Calculated properties

* Ru(tmm)(CO)2 adsorbed on Al-terminated RuAl(100), tmm: trimethylenemethane: rev-vdW-DF2 (remark: a bond is so stretched that an adsorbate may be little more than its pieces) shortest bond from adsorbate Ru to surface Al 2.46 Å, shortest bond from adsorbate Ru to surface Ru 3.05 Å, shortest bond from adsorbate C to surface Al 2.11 Å, longest C-C bond length within the adsorbate 1.46 Å, longest Ru-C bond length within the adsorbate 1.90 Å, C-O bond length within the adsorbate 1.17 Å